According to hybrid DFT (HSE06), Al on Ga's site near the interface of amorphous Al2O3 on β-Ga2O3(-201) (β-Ga₂O₃, 2.3 Å from interface 1) (remark: one site in one model; shallow levels aren't counted) has a stable charge across the gap of β-Ga2O3 of 0.00 e.